Simulation summary

compound  symmetry  system  functional  remark  result
hR24-WB3  R-3m  -  DFT (r2SCAN)  metallic, and in good metals electrons carry most of the heat  κel at room temperature from the Wiedemann–Franz relation 49 W/(m·K); bulk/shear modulus ratio 1.18; longitudinal sound velocity 8.06 km s⁻¹; shear sound velocity 5.08 km s⁻¹; mean sound velocity vm 5.60 km s⁻¹; Debye temperature TD 797 K; κph,min 2.3 W/(m·K)
GaIr2Sc  P4/mmm  -  DFT (r2SCAN)  -  color coordinate L* 76; a* coordinate in CIELAB color space 1; CIELAB b* 0.00; C* (CIELAB color) 1
Sn4Au2Pt  C2/m  -  DFT (r2SCAN)  -  46 component of the elastic stiffness tensor in Voigt notation 19.8 GPa
IrPtSrO6  P312  -  DFT (r2SCAN)  -  net magnetic moment μ 0.00 μ_B/atom
Ca2Cu5Si3  Ibam  -  DFT (r2SCAN)  -  color coordinate L* 83; a* coordinate in CIELAB color space -2; CIELAB b* 18; C* (CIELAB color) 18
VCs2SeS2  C2/m  -  r2SCAN+rVV10  -  me* (17° from c*) 2.0 m0; electron effective mass in a direction tilted 17 degrees from the a axis 4.5 m0; effective electron mass in the b direction 12 m0
InAu3Cu2  Cmmm  -  DFT (r2SCAN)  -  average QTAIM atomic volume of Cu 11.4 Å^3; average QTAIM atomic volume of Au 19.5 Å^3; average QTAIM atomic volume of In 15.8 Å^3
Sc2HfCu4Ge4  Immm  -  DFT (r2SCAN)  -  ε′(633 nm) 9.6; ε″(633 nm) 19
Pt3Ni  Imm2  -  DFT (r2SCAN)  metallic, and in good metals electrons carry most of the heat  bulk/shear modulus ratio 3.26; longitudinal sound velocity 4.25 km s⁻¹; shear sound velocity 1.98 km s⁻¹; mean sound velocity vm 2.23 km s⁻¹; Debye temperature TD 273 K; κph,min 0.77 W/(m·K)
TaNpCsO6  Imma  -  DFT (r2SCAN)  -  electron band mass 3.70 m0
AgCuCdCl4  Imma  -  r2SCAN shifted to the HSE06 gap  -  refractive index na at 589 nm 1.96; index of refraction for b-polarized light (589 nm) 2.02; index of refraction along c at a wavelength of 589 nm 1.97
Sn2NbTa4  R-3m  119Sn Mössbauer resonance  DFT (r2SCAN)  -  δIS (Sn, rel. to CaSnO3 or SnO2) 1.45 mm/s; tin quadrupole splitting Δ -0.13 mm/s; Sn-site Vzz 1.51 ×10²¹ V/m²; Sn quadrupolar asymmetry parameter ηQ 0.00
Pd2TbGe2  I4/mmm  -  DFT (r2SCAN)  -  Tb 5d PDOS per atom integrated over occupied states 2.0; mean energy of the filled terbium 5d states measured from the Fermi level -2.50 eV; Pd 4d PDOS per atom integrated over occupied states 9.3; mean energy of the filled palladium 4d states measured from the Fermi level -3.58 eV; Ge 4s PDOS per atom integrated over occupied states 1.3; mean energy of the filled germanium 4s states measured from the Fermi level -9.35 eV
MgSr4  I4/mmm  -  DFT (r2SCAN)  -  saturation magnetization 0.020 T; spin polarisation at the Fermi level -15 %
SnY2As  R-3m  -  r2SCAN+rVV10  -  ε2^inter(0.5 eV) 4.6; ε2^inter(0.75 eV) 28; ε2^inter(1 eV) 28; ε2^inter(1.25 eV) 15; ε2^inter(1.5 eV) 13; ε2^inter(2 eV) 9.8
FeNaKBr4  P21  -  r2SCAN+U+rVV10 shifted to the HSE06 gap  -  zero-frequency electronic refractive index 1.74; ε_inf 3.04; refractive index at a wavelength of 589 nm 1.78; double refraction at long wavelengths 0.018; birefringence at 589 nm 0.020; Abbe's number 29
Al8Ag  I4/mmm  -  DFT (r2SCAN)  -  Ag-site Vzz 0.74 ×10²¹ V/m²; Ag quadrupolar asymmetry parameter ηQ 0.00
Sn4Ir3NiCa2  P-4m2  -  DFT (r2SCAN)  -  size of the Ni NMR quadrupolar coupling CQ 10.5 MHz; maximum nickel nuclear quadrupole resonance (NQR) frequency 5.26 MHz
LiSiBS4  I-4  -  DFT (r2SCAN)  -  electron density-of-states effective mass 0.49 m0; conduction-band effective DOS at room temperature 8.7e+18 per cm³; energy separation to the next conduction band 1.48 eV; hole mass 1.0 m0; hole DOS effective mass 1.0 m0; 300 K effective density of valence-band states NV 2.5e+19 per cm³
ZrLiCsSe3  P21/m  -  r2SCAN+rVV10  -  theoretical smallest direct gap 1.37 eV
PuAc3K4Te8  R-3m  -  r2SCAN+rVV10  -  Ac-site Vzz 5.63 ×10²¹ V/m²; Ac quadrupolar asymmetry parameter ηQ 0.42
SnZrSe3S  Pmn21  -  r2SCAN+rVV10  -  ε2^inter(3 eV) 6.3; ε2^inter(5 eV) 12
CaLaIrO6  P-31c  -  hybrid DFT (HSE06)  -  theoretical smallest direct gap 0.37 eV
Pt3SrSi  C2/m  -  DFT (r2SCAN)  -  enthalpy of formation -0.87 eV/atom